DFT results

r²SCAN run on Cd3PI3 [Pm] finished: modulus of elasticity in shear = 8 GPa, elastic modulus = 22 GPa